Computed values

amorphous InGaZnO4, O atom (bonded to 1 In, 1 Ga and 1 Zn; 3.11 Å from the defect) at an O vacancy holding one H (charge +1; as H on metal; the missing O was bonded to 3 In and 1 Zn; nearest metals Zn at 1.8 Å, In at 2.2 Å, In at 2.3 Å, In at 2.5 Å and Zn at 3.0 Å); DFT-r2SCAN (remark: such values missed their lab check; a learned potential made the glass); quadrupole coupling C_Q of ¹⁷O 3.95 MHz; field-gradient asymmetry η 0.81